First-principles data

compound, system, theory, remark, isotropic ⁵⁷Fe hyperfine coupling a [MHz], axial ⁵⁷Fe hyperfine coupling b (A∥ = a + 2b) [MHz]
gallium(III) nitride, "aluminum-iron pair (Al_Ga–Fe_Ga), charge 0, spin 5/2, about C1 symmetry, nucleus: Fe with 4 N at 1.96 to 1.97 Å, part of the defect and with the most spin", HSE06 hybrid DFT, "transition-metal guests' couplings missed their lab check; the orbital term is left out, and may be large", -15.5, 0.04